Computed values

Compound	Space group	Case	Theory	Remark	Result
CaAg2GeS4	I-42m	-0.5% uniaxial strain along [001]	r²SCAN	-	strain energy 0.116 meV/atom; applied uniaxial stress (σ > 0 for tension) -0.276 GPa
α-PbO2-type GeO2	Pbcn	-1% biaxial strain in the (010) plane	PBEsol	-	strain energy 2.851 meV/atom; mean in-plane stress (negative in compression) -4.575 GPa
Ga6TeSe2S3	P3m1	+1.5% uniaxial strain along [1-100]	BEEF-vdW	doubtful: the cells may differ in a second way, such as a distortion that only some of them made, so their differences needn't come from the stated change	strain energy 1.075 meV/atom
CoCu$_{2}$S$_{3}$	Pmmn	+1% axial strain along [001] at fixed cross-section	PET-MAD-S 1.6 (machine-learned potential)	-	strain energy 0.157 meV/atom; applied uniaxial stress (σ > 0 for tension) 0.263 GPa
Fe$_{2}$Ni$_{3}$V	P4/mmm	+0.8% (001) biaxial strain	MACE-MPA-0 (machine-learned potential)	-	strain energy 1.416 meV/atom; mean in-plane stress (negative in compression) 2.413 GPa
hcp Al	P63/mmc	-1.6% uniaxial strain along [0001]	r²SCAN	doubtful: the k-mesh, or the interpolation on it, may be too coarse	strain energy 2.825 meV/atom; applied uniaxial stress (σ > 0 for tension) -3.391 GPa
Al$_{2}$O$_{6}$Te	P$\bar{3}$1m	+3% (11$\bar{2}$0) biaxial strain	PBEsol	-	strain energy 22.47 meV/atom; mean in-plane stress (negative in compression) 12.47 GPa
CdSeSnTe	-	atomically thin sheet, isotropic in-plane strain of +2%	PET-OMat-S (machine-learned potential)	-	strain energy 3.007 meV/atom; mean in-plane stress (σ$_{xx}$ + σ$_{yy}$)/2 (negative in compression) 0.599 N/m
SiO2	P21/c	-2.25% biaxial strain in the (100) plane, other dimensions held	non-SCC DFTB (tight binding)	-	strain energy 2.088 meV/atom; mean in-plane stress (negative in compression) -0.991 GPa
Ba3SrTaNbO9	P3m1	+1% biaxial strain in the (0001) plane	r²SCAN	-	strain energy 1.696 meV/atom; mean in-plane stress (negative in compression) 1.874 GPa
2H-copper aluminum oxide	P6$_{3}$/mmc	uniaxially strained by +0.8% along [11$\bar{2}$0]	PBEsol	-	strain energy 0.387 meV/atom; applied uniaxial stress (σ > 0 for tension) 2.102 GPa
HfO$_{14}$Y$_{4}$Zr$_{3}$	R$\bar{3}$m	+3% biaxial strain in (0001), no Poisson relaxation	r²SCAN	doubtful	strain energy 27.34 meV/atom